DFT results

Calculations on Al4Cu2Ir (space group Cmmm, orthorhombic) with r2SCAN+SOC yield an average DOS within approximately ±0.4 eV of the Fermi level of 0.204 states/eV per atom.
Calculations on a carbon atom occupying a boron lattice site (CB) (site 3 of 4) in NiCo2FeB4 (space group Pm, monoclinic) (1 of 16 replaced) with r2SCAN+rVV10 yield an average DOS within approximately ±0.4 eV of the Fermi level of 0.351 states/eV per atom.
With r2SCAN meta-GGA, we obtain for Fe5CoPt4 (space group Pmmm) an average DOS within approximately ±0.4 eV of the Fermi level of 0.668 states/eV per atom, an electron spin polarization in an energy window around EF of -64.51 % and a largest single-site spin moment (m_max) of 3.319 μB.
Calculations on Pd substituting for Au in Ni2AuSn4 (space group R-3m) (1 in 4) with r2SCAN meta-GGA yield an average DOS within approximately ±0.4 eV of the Fermi level of 0.346 states/eV per atom.